Formula, Space group, Case, observed, Functional, Remark, Result
tetragonal OsHf₂Br₂, "I4/mmm, tetragonal", -, -, r2SCAN+rVV10, -, formation energy -0.8 eV/atom
tetragonal CeNa₆O₅, "I4mm, tetragonal", -, -, r2SCAN+rVV10, -, formation energy -2.0 eV/atom
tetragonal UPSe, "P4/nmm, tetragonal", -, -, r²SCAN, -, density 8.85 g/cm³; energy above competing phases -39 meV/atom; cohesive energy 5.10 eV/atom; states at Fermi level 0.63 per eV per atom
tetragonal BeCu₂O₃, "P-4m2, tetragonal", -, -, r²SCAN, -, largest atomic moment 0.60 μB; magnetisation 0.00 T; lead of parallel spins over the best other order -30 meV per magnetic atom
TlAgMn2Te4, Imma, -, -, r2SCAN+rVV10, -, volume 26 Å³/atom
cubic Ag₃SO₄, "Fm-3m, cubic", -, -, "r2SCAN+D4, Reuss's bound at 300 K", -, Reuss bulk modulus at 300 K by r2SCAN 71 GPa
monoclinic LiNaCs₂F₄, "C2, monoclinic", -, -, r²SCAN, -, formation energy -2.9 eV/atom
tetragonal Be₃CuEu₂Ge₄, "P-4m2, tetragonal", -, -, GGA-PBE, -, magnetic moment 1.4 μB/atom
ScZrP, P-3m1, -, -, r²SCAN, -, magnetic moment 0.1 μB/atom
cubic MgLi₂Ge, "Fm-3m, cubic", -, -, r²SCAN, -, density 2.94 g/cm³; cohesive energy 2.48 eV/atom; states at Fermi level 0.17 per eV per atom
eta carbide (Fe₂C), -, -, Fe2C (ε): saturation moment per atom 1.15 μB, r²SCAN, the magnetic order is undecided, magnetic moment 1.3 μB/atom
monoclinic Mn₃Li₂O₂F₄, "C2, monoclinic", -, -, r2SCAN+U, -, formation energy -2.6 eV/atom
tetragonal SrLi₂SiS₄, "I-42m, tetragonal", -, -, GGA-PBE, -, shear modulus 24 GPa; Young's modulus 61 GPa
orthorhombic K₂B₁₂H₁₂, "Ama2, orthorhombic", spin-restricted, -, r²SCAN, -, formation energy -0.4 eV/atom
monoclinic AlBeLi₂NaS₄, "Pc, monoclinic", -, -, r2SCANh, -, formation energy -1.3 eV/atom
tetragonal AgLiCs₂Te₄, "I-4m2, tetragonal", -, -, r²SCAN, -, calculated band gap 0.0 eV
tetragonal TaGaSr₂O₆, "I4/m, tetragonal", -, -, r2SCANh, -, formation energy -3.1 eV/atom
cubic Li₇P₅, "P-43m, cubic", -, -, LAK, -, density 1.75 g/cm³; energy above competing phases 67 meV/atom
rhombohedral Fe₄KRbO₈, "R3, rhombohedral", -, -, r²SCAN, -, magnetic moment 0.1 μB/atom
perovskite VKF₃, "Pm-3m, cubic", -, -, r2SCAN+U, -, density 3.45 g/cm³; energy above competing phases -29 meV/atom
rhombohedral TaSr₃NaO₆, "R-3c, rhombohedral", -, -, r2SCANh, -, calculated least direct gap 5.26 eV; calculated band gap with spin-orbit coupling 5.25 eV; density 5.86 g/cm³; energy above competing phases -43 meV/atom
orthorhombic BaO₂H₂, "Pnma, orthorhombic", -, -, r²SCAN, -, shear modulus 16 GPa; Young's modulus 40 GPa
NaLiTl2Te4, I-42m, -, -, HSEsol, -, calculated band gap 0.2 eV
trigonal W₃RbO₈, "P-3m1, trigonal", -, -, r²SCAN, -, formation energy -2.2 eV/atom
tetragonal MnCa₄O₅, "I4/m, tetragonal", -, -, r2SCAN+U, -, calculated least direct gap 3.47 eV
hexagonal PbIrLa, "P-62m, hexagonal", -, -, r²SCAN, -, magnetic moment 0.0 μB/atom
hexagonal Ir₃NbB₂, "P6/mmm, hexagonal", -, -, GGA-PBE, -, volume 13 Å³/atom
CsRhAgAs, P4/nmm, -, -, GGA-PBE, -, density 6.20 g/cm³; energy above competing phases 42 meV/atom; cohesive energy 3.33 eV/atom; states at Fermi level 0.36 per eV per atom
LiRhPdAs, P4/nmm, -, -, r²SCAN, -, volume 14 Å³/atom
Heusler AlMnRh₂, -, -, -, r²SCAN, -, formation energy -0.8 eV/atom
monoclinic ReNiO₄, "P2₁/c, monoclinic", -, -, r²SCAN, -, largest atomic moment 1.55 μB; magnetisation 0.25 T; size of the spin polarisation at Fermi level 72 %; lead of parallel spins over the best other order 19 meV per magnetic atom
trigonal SnBa₂Cl₆, "P31m, trigonal", -, -, r2SCAN+rVV10, -, density 4.07 g/cm³; energy above competing phases 9 meV/atom; cohesive energy 4.17 eV/atom